Simulation summary

Mo8O15N (P1, #1) was studied in r2SCAN meta-GGA, where its bulk modulus B equals 275 GPa.
GaAlN2 (P3m1, #156) (temperature: 300) was studied in r2SCAN meta-GGA, where its lattice contribution to the thermal conductivity at 300 K, maximized over direction (Boltzmann equation, r2SCAN functional) equals 213.18 W/(m·K), its average lattice thermal conductivity κL at 300 K without isotope scattering (Boltzmann transport equation, r2SCAN) equals 199.84 W/(m·K), its Γ_4ph/Γ_total of heat-carrying phonons at 300 K (r2SCAN, BTE) equals 2.6 %, its κ-weighted median phonon MFP (r2SCAN, BTE, 300 K) equals 526.7 nm, its κL along a at 300 K (BTE, r2SCAN) equals 213.18 W/(m·K) and its lattice contribution to the thermal conductivity along b at 300 K (Boltzmann transport, r2SCAN meta-GGA) equals 213.18 W/(m·K).